Crystal, Symmetry, System, Theory, Remark, Surface energy σ [J/m²]
HfInScZn(110), P4mm, slab thickness = 8.9 Å, PBEsol, -, 1.42
Mg₂Pt₃Sc₂(112̄0), R3̄m, slab thickness = 9.1 Å, PBEsol, -, 1.36
I₂PdSe(100), P1̄, slab thickness = 12.3 Å, SCAN+rVV10, doubtful: it includes the strain energy of another functional's geometry, 0.44
L12 Pt₃Sn(311), Pm3̄m, slab thickness = 3.6 Å, HSE06, doubtful: it includes the strain energy of another functional's geometry, 1.63
AuCsSeTe₂(001), C2/c, slab thickness = 11.4 Å, LDA, doubtful: it includes the strain energy of another functional's geometry, 0.19
AlCoIrV(110), F4̄3m, slab thickness = 8.3 Å, SevenNet-0 (machine-learned potential), -, 1.80
TaNb2Ru5, Pbam, "(100) surface, 10.8 Å film", r2SCAN+SOC, doubtful: it includes the strain energy of another functional's geometry, 2.99
AlInO₃(100), Pnma, slab thickness = 10.5 Å, MACE-MPA-0+D3(BJ) (machine-learned potential), -, 1.75